Simulation summary

* chalcopyrite MgSnP2: HSE06 hybrid DFT κph(300 K) along a from HSE06 Boltzmann transport calculations 19.15 W/m-K, lattice thermal conductivity along the b axis at 300 K from the Boltzmann transport equation with HSE06 19.15 W/m-K, c-axis lattice thermal conductivity at 300 K from the Boltzmann transport equation with HSE06 22.43 W/m-K, phonon mean free path at which the normalized cumulative κL reaches 0.5 (BTE with HSE06, T = 300 K) 263.2 nm, direction-averaged LTC in the isotopically pure limit at 300 K (phonon BTE at the HSE06 level) 21.48 W/m-K, HSE06-BTE ratio of four-phonon to total scattering for heat-conducting modes at T = 300 K 8.0 %
* β-RuP4 in P-1, #2: HSE06 hybrid DFT κph(300 K) along a from HSE06 Boltzmann transport calculations 37.51 W/m-K, lattice thermal conductivity along the b axis at 300 K from the Boltzmann transport equation with HSE06 36.98 W/m-K, c-axis lattice thermal conductivity at 300 K from the Boltzmann transport equation with HSE06 35.57 W/m-K, phonon mean free path at which the normalized cumulative κL reaches 0.5 (BTE with HSE06, T = 300 K) 164.0 nm, direction-averaged LTC in the isotopically pure limit at 300 K (phonon BTE at the HSE06 level) 38.29 W/m-K, HSE06-BTE ratio of four-phonon to total scattering for heat-conducting modes at T = 300 K 1.4 %
* Ag2 Be1 Ge1 Se4 in I-4, #82: HSE06 hybrid DFT κph(300 K) along a from HSE06 Boltzmann transport calculations 1.23 W/m-K, lattice thermal conductivity along the b axis at 300 K from the Boltzmann transport equation with HSE06 1.23 W/m-K, c-axis lattice thermal conductivity at 300 K from the Boltzmann transport equation with HSE06 0.93 W/m-K, phonon mean free path at which the normalized cumulative κL reaches 0.5 (BTE with HSE06, T = 300 K) 33.4 nm, direction-averaged LTC in the isotopically pure limit at 300 K (phonon BTE at the HSE06 level) 1.14 W/m-K, HSE06-BTE ratio of four-phonon to total scattering for heat-conducting modes at T = 300 K 25.2 %
* Ga1 Ge1 O3 in P-31m, #162: HSE06 hybrid DFT κph(300 K) along a from HSE06 Boltzmann transport calculations 28.71 W/m-K, lattice thermal conductivity along the b axis at 300 K from the Boltzmann transport equation with HSE06 28.71 W/m-K, c-axis lattice thermal conductivity at 300 K from the Boltzmann transport equation with HSE06 20.26 W/m-K, phonon mean free path at which the normalized cumulative κL reaches 0.5 (BTE with HSE06, T = 300 K) 187.8 nm, direction-averaged LTC in the isotopically pure limit at 300 K (phonon BTE at the HSE06 level) 26.39 W/m-K, HSE06-BTE ratio of four-phonon to total scattering for heat-conducting modes at T = 300 K 3.1 %